Simulation summary

Compound	Space group	Case	measured	Functional	Remark	Result
cadmium sulfide (CdS)	#136	-	CdS (hexagonal, P63mc): shear modulus = 15 GPa (polycrystal, 293 K), Young's modulus = 42 GPa (293 K, polycrystal average from single-crystal data)	Stillinger-Weber (force field)	-	G_VRH 32.50 GPa; aggregate Young's modulus Y (VRH) 83.37 GPa; elastic stiffness c11 93.26 GPa; elastic stiffness c12 55.53 GPa; elastic stiffness c13 39.31 GPa; elastic stiffness c33 121.0 GPa
NiPtBi2	P-3m1	-	-	r2SCAN meta-GGA	-	unit-cell edge length a 4.282 angstrom; c-axis lattice parameter 5.335 angstrom; ρ 13.17 g/cm3; ⟨d_NN⟩ 2.722 angstrom; Ni–neighbour distance averaged over the 8 closest atoms 2.749 angstrom
ordered GaTe₀.₂₅Se₀.₇₅	#11	neutral point defect V_Ga (site 1 of 4), 32-atom cell, μ_i = μ_i(pure element)	-	rVV10	-	E_form 2.23 eV
MoO2	Fm-3m	-	-	r2SCAN meta-GGA	-	maximum atom-resolved spin moment 1.458 Bohr magnetons
Ag1 Pt9 Ta2	#123	-	-	r2SCAN meta-GGA	-	average DOS within approximately ±0.4 eV of the Fermi level 0.400 states/eV per atom
Al5 Ti1	#12	(010) slab, 8.5 Å thick	-	v2-sregTM	-	average DOS within approximately ±0.2 eV of the Fermi level 0.507 states/eV per atom
As1 Ca2 Cd1 Sb1	#36	(100) slab, 6.6 Å thick	-	HSE06 hybrid DFT	-	CBM depth below vacuum 3.60 eV
D019 Fe₃Ga	-	point defect Pt_Ga, 1-in-6 replacement	-	DFT (PBEsol)	-	average DOS within approximately ±0.4 eV of the Fermi level 1.016 states/eV per atom; spin polarization near the Fermi level 10.23 %; total magnetization of the cell 35.06 Bohr magnetons; maximum atom-resolved spin moment 2.096 Bohr magnetons
K1 Nb2 O9 Rb2 Ta1	#156	-	-	r2SCAN meta-GGA	-	CBM effective mass 0.81 mₑ
Ag1 Sc1 Sr1 Te3	#11	(001) slab, 9.5 Å thick	-	HSE06 hybrid DFT	-	specific surface energy 0.26 J/m2
Bi1 Hf1 Mg1	#129	-	-	PET-OMat-S (machine-learned potential)	-	elastic stiffness c44 16.08 GPa; ν_VRH 0.332; longitudinal sound velocity v_l (polycrystalline) 3.128 km s⁻¹; transverse sound velocity v_t of the polycrystalline aggregate 1.570 km s⁻¹; θ_D^el 180.3 K
TaMo2ReSe8	Pmm2	In substituting for Mo (site 2 of 2), 1 in 4	-	rev-vdW-DF2	-	average DOS within approximately ±0.4 eV of the Fermi level 0.526 states/eV per atom; total magnetization of the cell 0.001 Bohr magnetons; maximum atom-resolved spin moment 0.000 Bohr magnetons
Mg3Pd4Sb	R-3m	-	-	r2SCAN meta-GGA	-	unit-cell edge length a 4.524 angstrom; c-axis lattice parameter 22.17 angstrom
ordered MgSe₀.₁₂₅Te₀.₈₇₅	#25	-	-	HSE06 hybrid DFT	-	unit-cell edge length a 4.526 angstrom; cell length b 9.060 angstrom; c-axis lattice parameter 12.78 angstrom; ρ 3.698 g/cm3; ⟨d_NN⟩ 2.743 angstrom; Mg–neighbour distance averaged over the 4 closest atoms 2.772 angstrom
Al1 C4 Ti1 V2	#12	(010) slab, 7.4 Å thick	-	HSEsol	doubtful: it includes the strain energy of another functional's geometry	specific surface energy 3.49 J/m2
Li2Ni13Au5	C2/m	middle pair	-	DFT (PBEsol)	-	minimum distance between the two lithium atoms 3.650 angstrom
L21 NbNi₂Sn	-	(110) slab, 8.7 Å thick	-	HSE06 hybrid DFT	doubtful: it includes the strain energy of another functional's geometry	specific surface energy 1.68 J/m2
Ir2CoPt	P4mm	(110) surface, 3.8 Å film	-	DFT (PBEsol)	-	net spin moment 0.38 μB/atom
P1 S1 Sc4 Se2	#10	neutral point defect V_Se (site 2 of 2), 32-site supercell	-	r2SCAN meta-GGA	-	average DOS within approximately ±0.4 eV of the Fermi level 0.462 states/eV per atom
As2 S1 Se3 Sr1	#1	-	-	DFT (PBEsol)	-	CBM effective mass 0.23 mₑ
B1 indium monoselenide	-	(001) slab, 14.5 Å thick	-	r2SCAN meta-GGA	-	⟨d_NN⟩ 2.910 angstrom; z_max − z_min of the slab's atomic positions 11.98 angstrom; shortest interatomic distance 2.876 angstrom
Al1 In2 P3	#5	point defect Pb_In (site 2 of 3), 1-in-16 replacement	-	WC	-	calculated widest band gap in the vicinity of the Fermi level 0.864 eV; calculated gap between the highest occupied and lowest unoccupied levels 0.000 eV
Pd1 Ti1 Zn2	#216	(110) slab, 6.5 Å thick	-	optB88-vdW	-	WF 4.47 eV
Hf1 Si1 W1	#62	(100) slab, 10.3 Å thick	-	r2SCAN meta-GGA	-	WF 3.40 eV
ordered Mg₀.₂₅Cd₀.₅Hg₀.₂₅Te	#160	(11-20) slab, 11.5 Å thick	-	HISS	doubtful: it includes the strain energy of another functional's geometry	specific surface energy 0.28 J/m2
Ag1 Pd8 Zn2	#12	(100) slab, 19.6 Å thick	-	optPBE-vdW	-	average DOS within approximately ±0.2 eV of the Fermi level 0.826 states/eV per atom
Hf4RhAu	P4/mmm	Y substituting for Hf (13-fold site), 1 in 16	-	PET-OMat-S (machine-learned potential)	-	substitution energy 0.85 eV
Na2 Sc1 Se4 Y1	#10	neutral point defect V_Y, 32-atom cell, μ_i = μ_i(pure element)	-	DFT (PBEsol)	doubtful	E_form 8.15 eV
Ag1 F4 La1	#123	(101) slab, 13.2 Å thick	-	HISS	-	CBM depth below vacuum 2.42 eV
YAlGeO5	Pbam	-	-	HSE06 hybrid DFT	doubtful: it includes the strain energy of another functional's geometry	heat of formation -2.88 eV atom⁻¹
CaCuO2	Cmcm	neutral Cu vacancy, 32-atom cell, from the pure elements	-	r²SCAN+D3(BJ)-ATM	doubtful	E_form 1.07 eV
Pt3 Ti2 Zn1	#12	(100) slab, 4.1 Å thick	-	r²SCAN+rVV10	doubtful: it includes the strain energy of another functional's geometry	specific surface energy 2.17 J/m2